{"compound": "β-Si3N4(0001) surface with 6.0 NH2 and 6.0 NH groups per nm²", "system": "surface N atom (bonded to 2 Si, and to Al of the adsorbate; 1.4 Å below the adsorbate-free surface's top heavy atom) beside the adsorbed product of the step N-AlMe2* + NH3 → N-AlMe(NH2)* + CH4 (earlier: AlMe3 monomer binds at N-H and loses Me as CH4), coverage 0.67 per nm²", "method": "r²SCAN ΔSCF on r²SCAN+rVV10 geometries", "remark": "its lab check passed, but had no case like this; the product may have lower forms", "core-level N 1s binding energy (from the vacuum level of the adsorbate-free surface, calibrated to one measured line) [eV]": 399.93, "core-level N 1s binding-energy shift (relative to the substrate's own line) [eV]": -0.49, "initial-state part of the N 1s shift (relative to the substrate's own line) [eV]": -0.55, "final-state (screening) part of the N 1s shift (relative to the substrate's own line) [eV]": 0.06}
{"compound": "pristine molybdenum (110) substrate", "system": "N atom (in C2H6N; bonded to 2 C, and to 2 Mo of the surface; one of 2 alike) of reacted Sn(NMe2)4 (split into C4H12N2Sn (on Mo) and 2 × C2H6N (on Mo)), coverage 0.89 per nm²", "method": "RPBE ΔSCF on r²SCAN+rVV10 geometries", "remark": "its lab check passed, but had no case like this; other products may be lower", "core-level N 1s binding energy (from the Fermi level, calibrated to one measured line) [eV]": 398.45}
{"compound": "Si(100)-(2×1), with one OH and one H on each dimer, and every OH on the same side of the row", "system": "N atom (in C8H25N4Zr; bonded to 2 C and Zr; one of 3 alike) of reacted Zr(NMe2)4 (turned into C8H25N4Zr (with H from the slab, on O)), coverage 0.85 per nm²", "method": "HSE06 ΔSCF on r²SCAN+rVV10 geometries", "remark": "its lab check passed, but had no case like this; other products may be lower", "core-level N 1s binding energy (from the vacuum level of the adsorbate-free surface, calibrated to one measured line) [eV]": 402.41}
{"compound": "pristine ruthenium (0001) substrate", "system": "N atom (in C8H24N4Ta; bonded to 2 C and Ta, and to Ru of the surface; N-C 1.46 Å, N-Ta 2.32 Å, N-surface Ru 2.15 Å) of reacted Ta(NMe2)5 (split into C8H24N4Ta (on Ru) and C2H6N (on Ru)), coverage 0.99 per nm²", "method": "PBEsol ΔSCF on r²SCAN+rVV10 geometries", "remark": "its lab check passed, but had no case like this; other products may be lower", "core-level N 1s binding energy (from the Fermi level, calibrated to one measured line) [eV]": 398.68}
{"compound": "α-cristobalite SiO2(101) with 4.9 Q³ silanols/nm²", "system": "N atom (in C4H13N2Zr; bonded to 2 C and Zr; one of 2 alike) of the adsorbed product of the step O-Zr(NMe2)3* → O-ZrH(NMe2)2* + MeN=CH2 (earlier: Zr(NMe2)4 binds at O-H and loses NMe2 as HNMe2), coverage 0.61 per nm²", "method": "HSE06 ΔSCF on r²SCAN+rVV10 geometries", "remark": "its lab check passed, but had no case like this; the product may have lower forms", "core-level N 1s binding energy (from the vacuum level of the adsorbate-free surface, calibrated to one measured line) [eV]": 403.04}
{"compound": "hydroxylated monoclinic HfO2(-111), with 2.3 terminal OH and 2.3 bridging OH per nm²", "system": "N atom (bonded to H and 2 Si, and to Hf of the surface; donating an H bond to O) of intact adsorbed SiMe3(NHSiMe3), coverage 0.76 per nm²", "method": "r²SCAN ΔSCF on r²SCAN+rVV10 geometries", "remark": "its lab check passed, but had no case like this", "core-level N 1s binding energy (from the vacuum level of the adsorbate-free surface, calibrated to one measured line) [eV]": 403.21}
{"compound": "amorphous InGaZnO4 bearing 6.9 OH groups per square nanometer", "system": "N atom (bonded to 2 C and Sn) of intact adsorbed Sn(NMe2)4, coverage 0.86 per nm²", "method": "PBEsol ΔSCF on r²SCAN+rVV10 geometries", "remark": "its lab check passed, but had no case like this; one small patch, and a learned potential made the glass; the surface is metastable, as it has a lower form; at best metastable, as a reacted form is lower", "core-level N 1s binding energy (from the vacuum level of the adsorbate-free surface, calibrated to one measured line) [eV]": 403.14}
{"compound": "bare TiN(100)", "system": "surface N atom (bonded to 5 Ti, and to Ti of the adsorbate; 0.1 Å above the adsorbate-free surface's top heavy atom) beside intact adsorbed TiCl4, coverage 0.86 per nm²", "method": "PBEsol ΔSCF on r²SCAN+rVV10 geometries", "remark": "its lab check passed, but had no case like this", "core-level N 1s binding energy (from the Fermi level, calibrated to one measured line) [eV]": 397.82, "core-level N 1s binding-energy shift (relative to the substrate's own line) [eV]": 0.39}